{"compound": "Ba2SrMg", "space_group": "P4/mmm, tetragonal", "method": "PBEsol", "bulk resistivity at room temperature [micro-ohm cm]": 66.0}
{"compound": "TiAgSn", "space_group": "P63/mmc", "method": "r2SCAN", "bulk resistivity at room temperature [micro-ohm cm]": 72.2}
{"compound": "PtAu2Cu", "space_group": "Cmmm", "method": "r2SCAN", "bulk resistivity at room temperature [micro-ohm cm]": 3.5}
{"compound": "Rh5Pt", "space_group": "P4/mmm", "method": "r2SCAN", "bulk resistivity at room temperature [micro-ohm cm]": 6.7}